First-principles data

With PBEsol+D3(BJ), we obtain for In2GaSe2S (No. 156) (+3.6% shear strain between [1-100] and [0001]) a calculated direct band gap of 0.537 eV. With TPSS, we obtain for K4HF3 (Pm-3m) a calculated direct band gap of 5.478 eV.